First-principles data

Task: estimate the rVV10 result for CdBiSbF₈ in Cm.
Answer: electron effective mass m* 1.25 m_0

Task: estimate the DFT-r2SCAN result for ScBi₂InO₆ in R3.
Answer: electron effective mass m* 0.70 m_0

Q: What does SCAN+rVV10 give for Sr₃STe₂ in I4/mmm?
A: The electron effective mass m* is 0.36 m_0.

Task: estimate the DFT (LDA) result for rubidium hexachlorotellurate(IV) in I4/m.
Answer: electron effective mass m* 0.44 m_0

Q: What does DFT (LDA) give for BeCdSn2P4 in I-4 (remark: doubtful)?
A: The electron effective mass m* is 0.09 m_0.

Task: estimate the AK13 result for Ga3B2P5 in R3m.
Answer: electron effective mass m* 0.31 m_0

Q: What does DFT-HSE06 give for Na₄H₄TeSSe₂ in Cm?
A: The electron effective mass m* is 0.30 m_0.

Q: What does DFT-r2SCAN give for CdZn₃STe₃ in R3m?
A: The electron effective mass m* is 0.13 m_0.